Crystal & Space group & Case & Functional & Result \\
\hline
monoclinic Cd$_{2}$Sn$_{3}$O$_{8}$ & C2/m & at p = 4.5 GPa & r²SCAN & maximum distance from Cd to its first-shell neighbors 2.387 Å; volume change -3.659 % \\
monoclinic ordered Cd$_{0.5}$Hg$_{0.5}$Se & Cm & +1.5% (001) biaxial strain & r²SCAN & maximum distance from Cd to its first-shell neighbors 2.674 Å; out-of-plane strain normal to (001) -1.907 % \\
monoclinic ZnCd$_{2}$C$_{3}$N$_{6}$ & C2/m & +2% (010) biaxial strain & r²SCAN & maximum distance from Cd to its first-shell neighbors 2.420 Å; out-of-plane strain normal to (010) -1.954 % \\
orthorhombic MgCd$_{2}$S$_{2}$Se & Imm2 & at p = 1 GPa & HSE & maximum distance from Cd to its first-shell neighbors 2.624 Å; volume change -1.714 % \\
orthorhombic ordered Mg$_{0.75}$Cd$_{0.25}$O & Cmmm & at p = 5 GPa & r²SCAN & maximum distance from Cd to its first-shell neighbors 2.262 Å; volume change -2.861 % \\
monoclinic CdSn$_{2}$I$_{6}$ & C2/m & uniaxially strained by -0.5% along [100] & r²SCAN+rVV10 & maximum distance from Cd to its first-shell neighbors 3.035 Å; average transverse strain 0.166 % \\
orthorhombic Pb$_{2}$CdS$_{3}$ & Immm & +4.5% (001) biaxial strain & r²SCAN & maximum distance from Cd to its first-shell neighbors 3.081 Å; out-of-plane strain normal to (001) -3.147 % \\
monoclinic BeCdSe$_{2}$ & Cm & -1.5% (010) biaxial strain & r²SCAN & maximum distance from Cd to its first-shell neighbors 2.623 Å; out-of-plane strain normal to (010) 1.243 % \\